Calculated properties

We ran r²SCAN on an O atom (bonded to 1 In and 2 Ga; 3.33 Å from the defect) at an O vacancy holding one H (charge +1; as H on metal; the missing O was bonded to 1 In and 2 Ga; nearest metals Ga at 1.9 Å, In at 2.3 Å, Ga at 2.5 Å, Ga at 2.8 Å and Ga at 3.5 Å) in amorphous In-Ga oxide (In:Ga = 1:2) (remark: such values missed their lab check; a learned potential made the glass; the sign means little, as η is near 1) and found that its ¹⁷O quadrupole coupling C_Q (eQV_zz/h) is 2.04 MHz and its asymmetry ηQ of the quadrupole coupling tensor is 1.

When an O atom (bonded to 1 Ga and 2 Zn at 1.80 to 1.95 Å) in amorphous Ga-Zn-O with Ga:Zn = 1:5 (undefected host, quenched structure no. 7) is calculated with r2SCAN with semicore states (remark: such values missed their lab check; a learned potential made the glass), the ¹⁷O quadrupole coupling C_Q (eQV_zz/h) is 6.11 MHz.

When an O atom (neighbours Ga at 1.82 Å (which has 4 O), Ga at 1.87 Å (4 O), Ga at 2.00 Å (4 O); 2.47 Å from the defect) at an O vacancy holding one H (charge -1; as H on metal; the missing O was bonded to 1 In, 2 Ga and 1 Zn; nearest metals In at 1.6 Å, Ga at 2.0 Å, Ga at 2.1 Å, Zn at 2.7 Å and Ga at 3.5 Å) in non-crystalline In–Ga–Zn oxide with [In]:[Ga]:[Zn] = 2:3:1 is calculated with LAK on r2SCAN geometries (remark: such values missed their lab check; a learned potential made the glass; it may ionize in a larger cell; metals trap two of the electrons, and in HSE06 such forms are almost never as stable as charge +1), the ¹⁷O quadrupole coupling C_Q (eQV_zz/h) is 5.49 MHz and the asymmetry ηQ of the quadrupole coupling tensor is 0.76.

When an O atom (bonded to 1 Ga and 3 Zn; 3.72 Å from the defect) at interstitial H (charge +1; as a hydroxyl; nearest metals Zn at 2.3 Å, Zn at 2.5 Å, Ga at 2.6 Å, Zn at 2.8 Å and Ga at 2.9 Å) in amorphous Ga-Zn-O with Ga:Zn = 1:2 is calculated with HSE06 on r2SCAN geometries (remark: such values missed their lab check; a learned potential made the glass; includes a lasting rearrangement of the glass; the sign means little, as η is near 1), the ¹⁷O quadrupole coupling C_Q (eQV_zz/h) is 2.51 MHz.